Crystal & System & Theory & Remark & Result \\
\hline
Sn at the Σ13 (510)[001] symmetric tilt grain boundary in bcc Mo & substituting for Mo, 1.32 solute atoms per nm² & r2SCAN + Landauer transport & this method missed its lab check on pure metals' clean boundaries; may not be converged & excess specific resistance relative to the clean boundary 0.204 fΩ m²; specific resistance (resistance × area) 0.792 fΩ m²; mean probability of electron backscattering at the interface 49.4 %; Landauer–Büttiker conductance per unit area 0.6240 ×10¹⁵ S/m² \\
interstitial O at the asymmetric 64° grain boundary (8 -9 1 12)/(3 2 -5 -18) in hcp Ru & site ranked 116 of 159 from the most stable by a learned potential, 0.8 solute atoms per nm² & r2SCAN + Landauer transport & this method missed its lab check on pure metals' clean boundaries & excess specific resistance relative to the clean boundary 0.070 fΩ m²; specific resistance (resistance × area) 0.762 fΩ m²; average electron reflection coefficient, incident from the (8 -9 1 12) grain 55.9 %; average electron reflection coefficient, incident from the (3 2 -5 -18) grain 57.7 %; Landauer–Büttiker conductance per unit area 0.7458 ×10¹⁵ S/m² \\
P solute at the Cu Σ5(310)[001] STGB (fcc) & replacing Cu, 1.24 solute atoms per nm² & LAK + Landauer transport & the same calculation in r2SCAN missed its lab check on pure metals' clean boundaries; may not be converged & excess specific resistance relative to the clean boundary 0.102 fΩ m²; specific resistance (resistance × area) 0.259 fΩ m²; mean probability of electron backscattering at the interface 22.8 %; Landauer–Büttiker conductance per unit area 0.8813 ×10¹⁵ S/m² \\